Task: estimate the DFT (PBEsol) result for Ca2YSe3 in P-3m1 (wavelength: 633, thickness: 10).
Answer: least plasma energy over polarisations 1.73 eV, ratio of the second-greatest to the greatest of the three principal plasma energies 1, width of the clear window above the lowest plasmon 1.19 eV, reflectance at 633 nm 7 %, plasmonic quality −ε1/ε2 at 633 nm 0.00 and lightness L* 41

Q: What does r2SCAN meta-GGA give for Ba₂NaO in Cmme, no. 67?
A: The least plasma energy over polarisations is 2.10 eV, the ratio of the second-greatest to the greatest of the three principal plasma energies is 0.89, the share of sunlight that a flat surface absorbs is 45 %, the transmittance of daylight through a film 10 nm thick is 81 %, the plasmonic quality −ε1/ε2 at 633 nm is 1.40 and the reflectance at 633 nm is 60 %.